First-principles data

crystal, system, method, remark, result
"slab model of the orthorhombic Pca21 ZrO₂ (001) surface (free-standing, 6 cation layers)", "polar axis c, with 4 H2O taken up on each face and 1 × (H⁺ taken off on the positive face and H⁺ added on the negative face) per 27 Å² cell", r2SCAN+rVV10, not checked against measurements, "Δd_1,2/d_bulk (cation layers counted from the positive-polarization face) -0.2 %; Δd_2,3/d_bulk (cation layers counted from the positive-polarization face) -0.5 %; Δd_3,4/d_bulk (cation layers counted from the positive-polarization face) -0.2 %; Δd_4,5/d_bulk (cation layers counted from the positive-polarization face) 0.1 %; Δd_5,6/d_bulk (cation layers counted from the positive-polarization face) -0.8 %"
a free-standing (101) film of 8 cation layers cut from polar orthorhombic (Pca21) HfO2, "polar axis c, 1×2 cell, with 1 × (O²⁻ added on the positive face and O²⁻ taken off on the negative face) per 73 Å² cell", r2SCAN+rVV10, not checked against measurements, "Δd_1,2/d_bulk (cation layers counted from the positive-polarization face) -20.5 %; Δd_2,3/d_bulk (cation layers counted from the positive-polarization face) 9.6 %; Δd_3,4/d_bulk (cation layers counted from the positive-polarization face) -1.4 %; Δd_4,5/d_bulk (cation layers counted from the positive-polarization face) 0.2 %; Δd_5,6/d_bulk (cation layers counted from the positive-polarization face) -0.5 %; Δd_6,7/d_bulk (cation layers counted from the positive-polarization face) 3.8 %"
"free-standing TiO₂(101) thin film (rutile, P42/mnm, 6 cation layers)", "2×1 cell, with 2 × (O replaced by 2 F) on each face per 50 Å² cell", r2SCAN+rVV10, not checked against measurements, percent change in the distance between cation planes 1 and 2 with respect to the bulk (counting inward from each surface and averaging the two) -1.0 %; percent change in the distance between cation planes 2 and 3 with respect to the bulk (counting inward from each surface and averaging the two) 1.5 %; percent change in the distance between cation planes 3 and 4 with respect to the bulk (counting inward from each surface and averaging the two) -1.2 %
free-standing (01-11) film of 6 cation layers cut from hexagonal (P-3m1) La2O3, "indexed on a 3.9 × 3.9 × 6.1 Å cell, at -2% biaxial strain, bare", r2SCAN+rVV10, this method missed its lab check, percent change in the distance between cation planes 1 and 2 with respect to the bulk (counting inward from each surface and averaging the two) -1.8 %; percent change in the distance between cation planes 2 and 3 with respect to the bulk (counting inward from each surface and averaging the two) 1.4 %; percent change in the distance between cation planes 3 and 4 with respect to the bulk (counting inward from each surface and averaging the two) -0.7 %